Calculated properties

Formula  Symmetry  System  Theory  Result  experiment
LiPd2Cd  Fm-3m, cubic  -  r²SCAN  crystal density 8.94 g cm⁻³; energy above the convex hull of competing phases -23 meV per atom; cohesive energy (E_coh) 3.17 eV atom⁻¹; density of states at the Fermi level 0.18 per eV per atom  -
Lu2TaIr5Si2  P4/mbm, tetragonal  -  PBE  net magnetic moment μ 0.00 μ_B/atom  -
Li2VF5  C2/c, monoclinic  -  r2SCAN+U  highest magnetic moment on any atom 1.52 μB; μ0M 0.00 T; energetic preference for ferromagnetism over the lowest-lying alternative ordering -1 meV per magnetic atom  -
Ti2TaVC4  I4/mmm, tetragonal  -  r²SCAN  B0 295 GPa  -
Co2GeO4  Fd-3m  transition: Néel  r2SCAN+U fit to orders  Weiss constant from a fit to ordered spin states 48 K  Curie-Weiss temperature = 90 K (spinel)
Zr2SnN4  Fd-3m, cubic  -  r²SCAN  V/N 13.6 Å³ per atom  -
ZnMnO3  R3c, rhombohedral  -  r2SCAN+U  V/N 9.5 Å³ per atom  -
CsV3Bi4Se  P6/mmm, hexagonal  -  r²SCAN  crystal density 7.44 g cm⁻³; cohesive energy (E_coh) 3.22 eV atom⁻¹; density of states at the Fermi level 0.359 per eV per atom  -
RbNaPtP2  Cmcm, orthorhombic  -  PBE  formation energy per atom -0.54 eV atom⁻¹  -
SbCH3Cl2  P21/m, monoclinic  -  r2SCAN+rVV10  V/N 17.4 Å³ per atom  -
KBe2H5  C2  no spin  r²SCAN  V/N 11.3 Å³ per atom  -
rubidium orthovanadate  Pmn21, orthorhombic  -  r²SCAN  calculated bandgap energy 3.92 eV  -
VCuZn2Ga2  C2/m, monoclinic  -  r²SCAN  B0 106 GPa  -
CeMnGe  P4/nmm, tetragonal  -  r²SCAN  crystal density 6.76 g cm⁻³; energy above the convex hull of competing phases -29 meV per atom; cohesive energy (E_coh) 4.34 eV atom⁻¹; density of states at the Fermi level 0.44 per eV per atom  -
Sr2HfTiO6  C2/m, monoclinic  -  r2SCANh  net magnetic moment μ 0.00 μ_B/atom  -
Zr2NiAl3  P63/mmc, hexagonal  compare: mixture  RPBE  RPBE band gap 0.00 eV  -
CsSiON  Pca21, orthorhombic  -  r²SCAN  elastic shear modulus 26 GPa; tensile modulus 62 GPa  -
CrPSe3  C2/m, monoclinic  -  PBE  net magnetic moment μ 0.00 μ_B/atom  -
CsVO(OH)2  Cmcm, orthorhombic  -  r2SCAN+U+rVV10  formation energy per atom -1.73 eV atom⁻¹  -
rock-salt silver(I) chloride  Fm-3m, cubic  -  HSE06  formation energy per atom -0.60 eV atom⁻¹  formation enthalpy = -127 kJ/mol, or -0.6581 eV/atom (298.15 K)
CsMg4Bi3  P4/mmm  -  HSEsol  net magnetic moment μ 0.00 μ_B/atom  -
RbSb2O3Br  R3m, rhombohedral  -  r2SCAN+rVV10  crystal density 4.47 g cm⁻³; energy above the convex hull of competing phases 34 meV per atom; cohesive energy (E_coh) 3.92 eV atom⁻¹  -
K3AcO3  Pm-3m  -  r²SCAN  formation energy per atom -2.03 eV atom⁻¹  -
Be2NiO4  R-3m, rhombohedral  -  r2SCAN+rVV10  crystal density 3.91 g cm⁻³; energy above the convex hull of competing phases 96 meV per atom; cohesive energy (E_coh) 5.48 eV atom⁻¹  -